First-principles data

ωB97M-V/SMD//B3LYP-D4 predicts that the second transition state in the aqueous oxidation of the Si-H bond of Si(SiH3)3-H (a cluster model of silicon) by H2O2 (3 further explicit waters, etchant at 1 mol/L, multistep oxidation; at this point: H-O forms, Si-H breaks and O-O breaks) has a Wiberg bond order between the central Si and the leaving H of 0.71, an intrinsic atomic orbital partial charge on the central silicon atom of 0.34 e and a q$_{IAO}$(leaving H) of -0.11 e. ωB97M-V/SMD//B3LYP-D4 gives the second transition state in the aqueous cleavage of the Si-H bond of Si(SiH3)(NH2)(OH)-H (a cluster model of silicon with nitrogen) by F⁻ (3 further explicit waters, etchant at 1 mol/L, associative path; at this point: H transfer) a Wiberg bond order between the central Si and the leaving H of 0.88, an intrinsic atomic orbital partial charge on the central silicon atom of 1.20 e and a q$_{IAO}$(leaving H) of -0.20 e.